DFT results

Calculations on PdRhNi2 [Pmmm] with r2SCAN yield a Ni-3d N(EF) per eV per Ni atom of 0.98, a Rh-4d N(EF) per eV per Rh atom of 0.85 and a Pd-4d N(EF) per eV per Pd atom of 0.54. Calculations on Y2Pd9Pt [P4/mmm] with r2SCAN yield an Y-4d N(EF) per eV per Y atom of 0.20, a Pd-4d N(EF) per eV per Pd atom of 0.64 and a Pt-5d N(EF) per eV per Pt atom of 1.25.